Computed values

Task: estimate the LDA result for TaNbMo2O11 (R3m, No. 160).
Answer: me* 0.65 m_0

Q: What does PBE+D3(BJ) give for InGa2AlO6 (R3, No. 146)?
A: The me* is 0.26 m_0.

Task: estimate the revPBE+D3(BJ) result for In2GaAl2P5 (R3m, No. 160).
Answer: me* 0.12 m_0

Q: What does PBEsol give for In2Al3As5 (C2)?
A: The me* is 0.07 m_0.

Q: What does PBE+D3(BJ) give for a 2D slab of W3S5Se (Cm, No. 8) (1-layer slab) (remark: doubtful)?
A: The me* is 0.33 m_0.

Task: estimate the PBE result for LaYNb2O8 (C2, No. 5) (remark: doubtful).
Answer: me* 1.31 m_0

Q: What does rev-vdW-DF2 give for a 2D slab of PbNiI4 (C2/m, No. 12) (1-layer slab) (remark: doubtful)?
A: The me* is 1.34 m_0.

Task: estimate the GLLB-SC result for a 2D slab of WMoS2Se2 (Pm, No. 6) (1-layer slab).
Answer: me* 0.41 m_0

Q: What does PBEsol+D3(BJ) give for a 2D slab of Ge2CO2 (I-4m2, No. 119) (number of layers: 3)?
A: The me* is 0.29 m_0.

Q: What does PBEsol give for Sc3AlInN5 (P2/m, No. 10) (remark: doubtful)?
A: The me* is 0.49 m_0.

Q: What does PBEsol+D3(BJ) give for Sn2GeSSe5 (Cm, No. 8)?
A: The me* is 0.34 m_0.

Task: estimate the PBE+D3(BJ) result for a 2D slab of ordered SnS1.8Se0.2 (Cm, No. 8) (1-layer slab) (remark: doubtful).
Answer: me* 0.37 m_0